Computed values

4H-SiC [P63mc], B on Si's site next to B on Si's site, 4H polytype, charge -1, C1 symmetry by HSE06 at r2SCAN's lattice → average B–C bond length (3 bonds) for the defect B atom closer to its nearest C 1.655 Å, B–C bond distance (4th shortest at the defect centre) 1.674 Å